Simulation summary

Crystal; Space group; System; Method; Remark; Specific surface energy [J/m²]
In2GaAs2Sb; Imm2; (100) surface, 8.6 Å film; DFT-r2SCAN; -; 0.5
alpha-LiGaO₂; #166; (112̄0) face, 4.4 Å thick layer; DFT-PBE; doubtful: it includes the strain energy of another functional's geometry; 1.5